Calculated properties

DFT (r2SCAN) run on monoclinic YScIn₂N₄ (C2/m), +2.4% biaxial strain in the (001) plane finished: softest optical mode frequency at q = 0 (negative if unstable) = 97.33 cm^-1, average high-frequency dielectric constant = 8.215, direction-averaged n(0) = 2.866
rVV10 run on PF5 (P63/mmc), at 1.5 GPa (remark: doubtful: two programs disagree under rVV10) finished: atomic volume = 12.1 Å3/atom
DFT (r2SCAN) run on layered perovskite K₂SrTa₂O₇, at 12 GPa finished: a-axis length = 3.897 Å, c lattice constant = 20.82 Å, volumetric mass density = 6.720 g/cm³, mean distance to the closest neighbouring atom = 2.076 Å, shortest K nearest-neighbour distance = 2.478 Å, longest K–neighbour distance in the first coordination sphere = 2.906 Å; vs experiment: K2SrTa2O7 (Ruddlesden-Popper type, I4/mmm) at ambient pressure: a = 3.977, c = 21.706 Å
DFT (r2SCAN) run on tetragonal Fe₂RuIn₃ (P4/mmm) (remark: doubtful) finished: softest optical mode frequency at q = 0 (negative if unstable) = 61.12 cm^-1
hybrid DFT (HSE06) run on cubic MoV (Pm3̄m) finished: theoretical Eg = 0.00 eV
hybrid DFT (HSE06) run on NaAlSnS4 (I-4) finished: atomic volume = 26.2 Å3/atom
DFT (PBEsol) run on cubic ScAgCuSn (F4̄3m) finished: DOS near EF (about ±0.2 eV) = 0.321 states/eV per atom, mean Fermi velocity ⟨vF⟩ = 7.533 10⁵ m/s, arithmetic mean of the Voigt and Reuss shear moduli = 26.46 GPa, Hill-averaged Young's modulus = 73.17 GPa, elastic stiffness c11 = 115.4 GPa, elastic stiffness c12 = 98.16 GPa
rVV10 run on orthorhombic GeClF (Pnma) finished: atomic volume = 19.6 Å3/atom
DFT (LDA) run on cubic LiAgSe (F4̄3m) (remark: without LO-TO splitting) finished: highest phonon wavenumber at q = 0 (without LO–TO splitting) = 249 cm^-1
PET-MAD-S 1.6 (machine-learned potential) run on Cu5Si (P-62m) finished: elastic stiffness c44 = 59.43 GPa, ν_VRH = 0.313, polycrystalline P-wave velocity = 5.267 km/s, aggregate shear-wave velocity VS = 2.750 km/s, Debye temperature (elastic) = 405.7 K
vdW-DF run on Hf3ZrO8 (P1) (remark: doubtful: it includes the strain energy of another functional's geometry) finished: energy of mixing ΔE_mix (reference states: HfO₂ and ZrO₂, both in space group P21/c) = 0.602 meV atom⁻¹
MACE-MPA-0 (machine-learned potential) run on monoclinic CsHSe (P2₁/m) (remark: doubtful: it relaxed to a cell whose proportions differ from the given one's by over 8%; without LO-TO splitting) finished: highest phonon wavenumber at q = 0 (without LO–TO splitting) = 2277 cm^-1
DFT (PBEsol) run on orthorhombic SnHfSi₂O₈ (Cmm2) finished: softest optical mode frequency at q = 0 (negative if unstable) = 78.14 cm^-1, average high-frequency dielectric constant = 4.260, lattice thermal conductivity (κxx + κyy + κzz)/3 at 300 K = 8.100 W m-1 K-1, average lattice thermal conductivity of the isotopically pure crystal at 300 K = 8.156 W m-1 K-1, direction-averaged n(0) = 2.064
DFT (PBEsol) run on orthorhombic Na₃Ba₂CaP₂As (Amm2) finished: hole eff. mass (directional harmonic avg.) = 0.334 m₀, arithmetic mean of the Voigt and Reuss shear moduli = 25.74 GPa, Hill-averaged Young's modulus = 62.86 GPa, ν_VRH = 0.221, polycrystalline P-wave velocity = 4.428 km/s
r2SCAN+D3(BJ) run on tetragonal Na₂TlNbO₄ (I4̄2m), -3% biaxial strain in the (001) plane, other dimensions held (remark: without LO-TO splitting) finished: highest phonon wavenumber at q = 0 (without LO–TO splitting) = 826 cm^-1
DFT (PBEsol) run on rhombohedral InAgSeTe (R3̄m) finished: atomic volume = 25.8 Å3/atom